Relaxed structures from a DFT study of interstitial Ar at the 90° Shockley partial in Si (Fd-3m)

They can include metastable forms and reference structures, such as a clean host or a free molecule. Learned potentials proposed many of the starting structures, and made any amorphous part.

The defect in the dipole's cell (ArSi576, charge +2), relaxed in r2SCAN:
577
Lattice="18.8433 -18.9121 -0.0004 21.0148 18.9121 -0.0003 0 0 15.3992" pbc="T T T"
Si 16.458 -12.984 0.043
Si 23.083 -12.987 0.045
Si 18.674 -12.199 0.038
Si 25.256 -12.154 0.039
Si 11.934 -9.844 0.032
Si 18.642 -9.839 -0.001
Si 14.173 -9.046 0
Si 9.708 -5.786 0.049
Si 31.937 -3.038 0.038
Si 30.74 3.384 0.045
Si 30.724 5.802 0.041
Si 32.955 6.668 0.045
Si 26.262 9.051 0.017
Si 21.788 9.855 0.003
Si 28.497 9.86 0.037
Si 21.763 12.214 0.033
Si 17.365 12.983 0.018
Si 23.974 13.01 0.047
Si 17.287 15.334 0.05
Si 21.006 -16.147 0.095
Si 16.559 -15.344 0.079
Si 7.479 -6.652 0.053
Si 9.698 -3.37 0.069
Si 5.075 -2.742 0.105
Si 37.975 -0.394 0.145
Si 35.362 2.76 0.084
Si 8.641 2.899 0.129
Si 4.339 3.572 0.099
Si 23.879 15.367 0.084
Si 19.451 16.161 0.072
Si 31.623 -0.747 0.241
Si 2.48 0.409 0.179
Si 35.728 0.405 0.166
Si 4.737 -0.388 0.255
Si 29.345 -1.191 0.466
Si 9.084 0.621 0.532
Si 11.352 0.627 1.426
Si 15.735 -0.399 1.694
Si 30.756 -6.796 1.83
Si 13.15 -3.474 1.826
Si 19.918 -3.54 1.843
Si 26.457 -3.549 1.818
Si 28.698 -2.914 1.845
Si 15.45 -2.744 1.824
Si 22.163 -2.733 1.843
Si 22.491 -0.39 1.819
Si 17.995 0.392 1.761
Si 24.8 0.415 1.809
Si 18.28 2.739 1.824
Si 11.77 2.908 1.785
Si 13.984 3.592 1.804
Si 20.514 3.551 1.843
Si 14.052 5.93 1.839
Si 11.904 9.796 1.846
Si 15.298 -9.834 1.93
Si 21.951 -9.838 1.921
Si 28.519 -9.799 1.866
Si 17.531 -9.053 1.92
Si 24.149 -9.028 1.913
Si 17.566 -6.689 1.881
Si 24.169 -6.68 1.878
Si 32.963 -6.069 1.934
Si 13.088 -5.854 1.881
Si 19.802 -5.899 1.876
Si 26.376 -5.899 1.859
Si 24.977 2.764 1.872
Si 27.274 3.446 1.908
Si 27.35 5.845 1.92
Si 20.629 5.909 1.876
Si 16.26 6.689 1.866
Si 22.86 6.706 1.891
Si 9.683 6.796 1.861
Si 16.292 9.029 1.898
Si 22.901 9.069 1.922
Si 18.484 9.845 1.913
Si 25.129 9.862 1.931
Si 18.457 12.198 1.945
Si 17.694 -16.14 2.012
Si 19.892 -15.345 2.013
Si 13.092 -13.008 1.977
Si 19.787 -12.989 1.969
Si 15.322 -12.205 1.964
Si 21.986 -12.194 1.964
Si 10.817 -9.023 1.959
Si 10.83 -6.618 1.961
Si 6.323 -5.88 1.981
Si 32.97 -3.762 1.98
Si 6.251 -3.508 2.017
Si 35.053 -2.786 1.985
Si 8.471 -2.645 2.029
Si 31.961 2.676 2.017
Si 5.435 2.771 2.035
Si 34.187 3.531 2.006
Si 7.563 3.662 2.041
Si 7.504 5.993 1.969
Si 29.601 6.631 1.962
Si 29.612 9.038 1.961
Si 25.111 12.23 1.964
Si 20.65 13.003 1.961
Si 20.55 15.359 1.999
Si 22.743 16.158 2.015
Si 1.412 -0.396 2.098
Si 34.679 -0.436 2.097
Si 39.018 0.412 2.081
Si 32.418 0.305 2.175
Si 5.804 0.424 2.204
Ar 29.331 0.809 2.175
Si 8.083 -0.31 2.391
Si 12.37 -0.305 3.419
Si 14.662 0.403 3.594
Si 29.763 -3.806 3.741
Si 12.028 -2.646 3.742
Si 19.066 -0.403 3.687
Si 21.315 0.414 3.697
Si 14.992 2.745 3.721
Si 10.769 3.755 3.735
Si 18.639 -9.842 3.85
Si 25.225 -9.824 3.841
Si 27.422 -9.051 3.795
Si 20.855 -9.05 3.842
Si 14.2 -6.664 3.81
Si 20.885 -6.692 3.807
Si 27.424 -6.727 3.781
Si 29.658 -6.107 3.757
Si 16.455 -5.902 3.799
Si 23.102 -5.887 3.804
Si 16.552 -3.541 3.755
Si 23.212 -3.533 3.777
Si 18.814 -2.753 3.756
Si 25.444 -2.738 3.774
Si 21.594 2.763 3.768
Si 17.214 3.531 3.75
Si 23.849 3.565 3.786
Si 17.325 5.885 3.787
Si 23.963 5.927 3.815
Si 10.778 6.06 3.773
Si 12.997 6.732 3.766
Si 19.537 6.696 3.802
Si 26.211 6.71 3.821
Si 13.007 9.052 3.778
Si 19.577 9.054 3.834
Si 15.213 9.8 3.831
Si 21.789 9.854 3.849
Si 21.006 -16.149 3.945
Si 16.554 -15.349 3.93
Si 16.454 -12.989 3.894
Si 23.082 -12.99 3.895
Si 18.671 -12.202 3.888
Si 25.255 -12.158 3.888
Si 11.934 -9.838 3.884
Si 14.173 -9.044 3.85
Si 7.48 -6.647 3.901
Si 9.71 -5.782 3.897
Si 9.7 -3.367 3.917
Si 31.917 -3.009 3.91
Si 25.68 -0.39 3.862
Si 35.354 2.755 3.941
Si 30.72 3.414 3.948
Si 4.339 3.57 3.949
Si 30.721 5.825 3.903
Si 32.955 6.677 3.901
Si 26.252 9.084 3.85
Si 28.497 9.867 3.883
Si 15.199 12.126 3.874
Si 21.763 12.213 3.881
Si 17.361 12.985 3.875
Si 23.975 13.006 3.894
Si 17.276 15.337 3.921
Si 23.88 15.364 3.932
Si 19.443 16.16 3.932
Si 5.075 -2.744 3.954
Si 37.943 -0.398 4.007
Si 2.482 0.407 4.03
Si 35.675 0.394 4.043
Si 28.323 2.823 4.001
Si 8.643 2.897 3.978
Si 31.531 -0.726 4.124
Si 4.739 -0.389 4.104
Si 9.089 0.62 4.381
Si 27.695 0.624 4.76
Si 29.323 -0.927 4.852
Si 11.356 0.627 5.274
Si 15.735 -0.397 5.544
Si 17.995 0.391 5.612
Si 11.771 2.908 5.635
Si 28.522 -9.804 5.714
Si 30.759 -6.818 5.699
Si 17.554 -6.697 5.73
Si 24.169 -6.693 5.73
Si 19.786 -5.908 5.725
Si 26.381 -5.925 5.714
Si 13.09 -5.85 5.731
Si 19.887 -3.551 5.689
Si 26.451 -3.581 5.693
Si 13.152 -3.471 5.676
Si 28.708 -2.998 5.659
Si 15.451 -2.742 5.674
Si 22.116 -2.739 5.689
Si 22.271 -0.384 5.666
Si 24.471 0.444 5.675
Si 18.275 2.738 5.673
Si 24.913 2.793 5.734
Si 13.986 3.591 5.654
Si 20.506 3.553 5.694
Si 14.053 5.929 5.689
Si 20.626 5.911 5.725
Si 16.262 6.684 5.717
Si 22.854 6.714 5.742
Si 9.685 6.792 5.71
Si 11.911 9.782 5.707
Si 13.087 -13.016 5.829
Si 19.786 -12.992 5.819
Si 15.317 -12.211 5.814
Si 21.984 -12.198 5.813
Si 15.292 -9.84 5.779
Si 21.948 -9.843 5.772
Si 17.525 -9.059 5.769
Si 10.819 -9.011 5.811
Si 24.146 -9.038 5.763
Si 10.832 -6.61 5.812
Si 32.943 -6.031 5.802
Si 6.325 -5.88 5.831
Si 27.169 3.695 5.825
Si 7.506 5.99 5.819
Si 27.296 6.021 5.794
Si 29.592 6.662 5.82
Si 16.295 9.023 5.753
Si 22.899 9.075 5.772
Si 29.614 9.06 5.815
Si 18.485 9.844 5.763
Si 25.128 9.865 5.786
Si 18.458 12.197 5.798
Si 25.111 12.232 5.814
Si 20.651 13.001 5.811
Si 17.694 -16.141 5.861
Si 19.892 -15.347 5.861
Si 32.918 -3.707 5.876
Si 6.253 -3.508 5.866
Si 35.024 -2.776 5.854
Si 8.473 -2.645 5.878
Si 1.41 -0.399 5.944
Si 39.013 0.41 5.926
Si 31.944 2.667 5.869
Si 5.437 2.769 5.884
Si 34.176 3.521 5.857
Si 7.565 3.659 5.891
Si 20.553 15.357 5.851
Si 22.746 16.156 5.864
Si 34.6 -0.437 5.981
Si 32.286 0.304 6.099
Si 5.809 0.424 6.052
Si 8.088 -0.309 6.24
Si 27.698 0.503 7.194
Si 12.37 -0.304 7.271
Si 14.661 0.403 7.447
Si 27.424 -9.064 7.644
Si 27.43 -6.746 7.633
Si 29.658 -6.107 7.616
Si 23.089 -5.894 7.646
Si 29.713 -3.813 7.606
Si 16.546 -3.544 7.609
Si 23.181 -3.541 7.613
Si 18.805 -2.756 7.614
Si 25.394 -2.735 7.599
Si 12.029 -2.645 7.593
Si 19.024 -0.403 7.567
Si 25.528 -0.377 7.564
Si 21.25 0.423 7.599
Si 14.99 2.746 7.573
Si 21.568 2.77 7.631
Si 17.213 3.527 7.603
Si 10.771 3.754 7.586
Si 17.326 5.879 7.637
Si 10.779 6.059 7.624
Si 13 6.726 7.622
Si 13.011 9.044 7.638
Si 16.454 -12.989 7.743
Si 23.082 -12.992 7.744
Si 18.67 -12.203 7.738
Si 25.254 -12.162 7.738
Si 11.929 -9.843 7.733
Si 18.636 -9.845 7.699
Si 25.225 -9.83 7.691
Si 20.851 -9.054 7.691
Si 14.169 -9.048 7.7
Si 14.196 -6.667 7.661
Si 20.876 -6.697 7.654
Si 16.45 -5.905 7.651
Si 9.711 -5.779 7.749
Si 28.323 2.766 7.66
Si 23.818 3.583 7.655
Si 30.709 5.809 7.748
Si 23.95 5.944 7.676
Si 19.536 6.695 7.654
Si 32.945 6.669 7.748
Si 26.187 6.764 7.721
Si 19.578 9.052 7.684
Si 26.24 9.121 7.731
Si 15.212 9.805 7.68
Si 21.789 9.855 7.701
Si 28.495 9.877 7.741
Si 15.195 12.134 7.72
Si 21.765 12.213 7.732
Si 17.359 12.989 7.725
Si 23.977 13.006 7.746
Si 21.007 -16.15 7.793
Si 16.555 -15.349 7.778
Si 7.481 -6.641 7.754
Si 9.701 -3.365 7.768
Si 31.814 -2.898 7.781
Si 5.079 -2.744 7.803
Si 37.938 -0.399 7.848
Si 35.357 2.757 7.786
Si 8.645 2.897 7.829
Si 30.701 3.388 7.765
Si 4.34 3.568 7.798
Si 17.275 15.342 7.773
Si 23.885 15.364 7.782
Si 19.443 16.16 7.78
Si 2.487 0.406 7.872
Si 35.669 0.397 7.885
Si 4.743 -0.39 7.95
Si 31.287 -0.618 8.08
Si 9.09 0.62 8.232
Si 28.979 -0.59 8.849
Si 11.358 0.626 9.128
Si 28.63 -2.866 9.414
Si 15.719 -0.399 9.407
Si 26.368 -5.928 9.545
Si 26.429 -3.59 9.508
Si 13.148 -3.474 9.529
Si 19.893 -3.548 9.543
Si 15.447 -2.745 9.528
Si 22.125 -2.738 9.54
Si 22.325 -0.384 9.51
Si 17.97 0.393 9.486
Si 24.547 0.441 9.505
Si 18.266 2.738 9.532
Si 11.771 2.908 9.487
Si 13.986 3.589 9.509
Si 14.053 5.926 9.545
Si 15.294 -9.838 9.629
Si 21.946 -9.845 9.62
Si 28.524 -9.805 9.566
Si 17.526 -9.057 9.619
Si 24.143 -9.04 9.61
Si 30.759 -6.812 9.552
Si 17.556 -6.695 9.581
Si 24.162 -6.696 9.572
Si 32.935 -6.003 9.635
Si 13.087 -5.854 9.582
Si 19.788 -5.905 9.575
Si 24.931 2.78 9.564
Si 20.494 3.558 9.558
Si 27.223 3.552 9.59
Si 20.621 5.914 9.583
Si 27.318 5.92 9.615
Si 16.264 6.679 9.566
Si 22.848 6.719 9.603
Si 9.685 6.792 9.561
Si 16.298 9.017 9.595
Si 22.896 9.079 9.629
Si 11.911 9.787 9.562
Si 18.487 9.842 9.613
Si 18.461 12.195 9.643
Si 17.698 -16.14 9.707
Si 19.894 -15.346 9.71
Si 13.09 -13.013 9.674
Si 19.787 -12.992 9.668
Si 15.318 -12.208 9.662
Si 21.984 -12.198 9.662
Si 10.816 -9.019 9.66
Si 10.829 -6.615 9.662
Si 6.324 -5.876 9.685
Si 32.898 -3.67 9.688
Si 6.254 -3.506 9.718
Si 35.018 -2.767 9.698
Si 8.474 -2.644 9.729
Si 31.951 2.664 9.702
Si 5.436 2.77 9.734
Si 34.178 3.527 9.697
Si 7.564 3.66 9.74
Si 7.506 5.991 9.669
Si 29.59 6.643 9.666
Si 29.611 9.047 9.664
Si 25.12 9.883 9.658
Si 25.108 12.244 9.677
Si 20.654 13 9.66
Si 20.56 15.356 9.695
Si 22.751 16.155 9.712
Si 1.419 -0.398 9.785
Si 34.613 -0.424 9.828
Si 39.027 0.413 9.76
Si 32.319 0.312 9.941
Si 5.807 0.424 9.902
Si 8.086 -0.309 10.09
Si 28.001 0.345 10.909
Si 12.367 -0.306 11.129
Si 25.731 -0.386 11.317
Si 14.659 0.4 11.311
Si 29.643 -6.039 11.437
Si 29.678 -3.728 11.365
Si 25.434 -2.733 11.429
Si 12.027 -2.648 11.446
Si 19.049 -0.404 11.417
Si 21.288 0.416 11.441
Si 14.989 2.742 11.429
Si 28.389 2.66 11.439
Si 10.769 3.755 11.437
Si 18.64 -9.84 11.548
Si 25.227 -9.823 11.538
Si 20.855 -9.048 11.54
Si 27.424 -9.05 11.49
Si 14.198 -6.667 11.512
Si 20.885 -6.691 11.503
Si 27.428 -6.729 11.47
Si 16.453 -5.904 11.502
Si 23.099 -5.886 11.492
Si 16.55 -3.543 11.46
Si 23.209 -3.531 11.462
Si 18.81 -2.756 11.466
Si 21.585 2.764 11.476
Si 17.211 3.527 11.462
Si 23.84 3.57 11.491
Si 17.325 5.88 11.492
Si 23.959 5.929 11.522
Si 10.777 6.06 11.475
Si 12.997 6.731 11.475
Si 19.535 6.695 11.512
Si 26.211 6.703 11.546
Si 13.008 9.051 11.49
Si 19.578 9.052 11.538
Si 15.214 9.8 11.515
Si 15.201 12.126 11.538
Si 21.007 -16.148 11.643
Si 16.56 -15.343 11.624
Si 16.459 -12.985 11.591
Si 23.083 -12.989 11.594
Si 18.674 -12.199 11.587
Si 25.255 -12.157 11.587
Si 11.931 -9.845 11.582
Si 14.171 -9.048 11.55
Si 7.479 -6.648 11.604
Si 9.71 -5.783 11.6
Si 9.699 -3.368 11.62
Si 31.815 -2.905 11.614
Si 35.365 2.762 11.627
Si 30.726 3.382 11.599
Si 4.34 3.571 11.648
Si 30.718 5.801 11.594
Si 32.95 6.667 11.595
Si 26.252 9.08 11.571
Si 21.788 9.855 11.557
Si 28.495 9.867 11.589
Si 21.765 12.213 11.584
Si 17.363 12.986 11.568
Si 23.975 13.011 11.605
Si 17.286 15.339 11.602
Si 23.884 15.368 11.636
Si 19.452 16.16 11.621
Si 5.078 -2.742 11.654
Si 37.972 -0.394 11.685
Si 2.485 0.408 11.722
Si 35.726 0.408 11.703
Si 8.642 2.899 11.679
Si 4.741 -0.388 11.801
Si 31.358 -0.621 11.93
Si 9.083 0.621 12.083
Si 29.06 -0.592 12.726
Si 11.348 0.627 12.979
Si 28.67 -2.857 13.269
Si 15.741 -0.401 13.262
Si 22.412 -0.385 13.332
Si 18.005 0.388 13.343
Si 24.671 0.416 13.285
Si 11.768 2.907 13.337
Si 28.519 -9.796 13.414
Si 30.745 -6.772 13.377
Si 17.563 -6.691 13.43
Si 24.168 -6.687 13.42
Si 13.088 -5.854 13.432
Si 19.797 -5.901 13.424
Si 26.376 -5.917 13.39
Si 26.457 -3.577 13.363
Si 13.151 -3.475 13.38
Si 19.908 -3.543 13.391
Si 15.452 -2.745 13.38
Si 22.146 -2.734 13.384
Si 18.28 2.736 13.384
Si 24.959 2.759 13.395
Si 20.513 3.548 13.408
Si 27.26 3.478 13.385
Si 13.983 3.589 13.358
Si 14.052 5.925 13.393
Si 20.63 5.907 13.434
Si 27.339 5.866 13.449
Si 16.26 6.685 13.415
Si 9.684 6.799 13.411
Si 16.295 9.024 13.441
Si 11.9 9.815 13.406
Si 13.097 -13.01 13.522
Si 19.788 -12.989 13.518
Si 15.324 -12.205 13.511
Si 21.986 -12.195 13.512
Si 15.298 -9.835 13.479
Si 21.95 -9.84 13.47
Si 17.53 -9.053 13.469
Si 10.817 -9.023 13.509
Si 24.147 -9.033 13.459
Si 10.83 -6.618 13.512
Si 32.953 -6.047 13.462
Si 6.323 -5.881 13.534
Si 32.942 -3.733 13.476
Si 35.04 -2.778 13.527
Si 31.973 2.663 13.547
Si 34.192 3.531 13.545
Si 7.505 5.995 13.519
Si 29.597 6.632 13.509
Si 22.86 6.705 13.453
Si 29.612 9.038 13.511
Si 22.901 9.068 13.479
Si 18.485 9.844 13.462
Si 25.132 9.853 13.5
Si 18.461 12.197 13.49
Si 25.112 12.225 13.524
Si 20.653 13.004 13.51
Si 20.559 15.359 13.543
Si 17.695 -16.138 13.558
Si 19.893 -15.344 13.561
Si 6.251 -3.509 13.568
Si 8.47 -2.646 13.58
Si 1.419 -0.393 13.639
Si 34.705 -0.423 13.64
Si 39.029 0.416 13.614
Si 5.435 2.772 13.584
Si 7.563 3.664 13.591
Si 22.748 16.162 13.563
Si 32.456 0.323 13.722
Si 5.802 0.425 13.754
Si 8.081 -0.31 13.941
Si 28.026 0.327 14.71
Si 12.364 -0.306 14.972
Si 14.654 0.402 15.149
Si 29.728 -3.733 15.239
Si 25.77 -0.393 15.177
Si 27.425 -9.047 15.344
Si 27.411 -6.721 15.328
Si 29.631 -6.067 15.299
Si 23.106 -5.884 15.344
Si 16.56 -3.54 15.31
Si 23.217 -3.528 15.312
Si 18.827 -2.753 15.315
Si 25.443 -2.73 15.278
Si 12.025 -2.648 15.294
Si 19.11 -0.406 15.268
Si 21.384 0.402 15.29
Si 14.99 2.743 15.274
Si 28.4 2.655 15.298
Si 21.613 2.756 15.325
Si 17.212 3.532 15.305
Si 23.872 3.545 15.337
Si 10.767 3.757 15.286
Si 17.324 5.886 15.338
Si 10.776 6.062 15.323
Si 12.995 6.734 15.317
Si 13.007 9.055 15.325
Si 25.226 -9.818 15.39
Si 20.858 -9.046 15.39
Si 14.202 -6.665 15.361
Si 20.89 -6.689 15.353
Si 16.459 -5.902 15.351
Si 23.974 5.909 15.371
Si 19.535 6.697 15.355
Si 26.232 6.66 15.391
Si 19.577 9.054 15.385
Si 15.214 9.799 15.367
Si 15.203 12.124 15.393
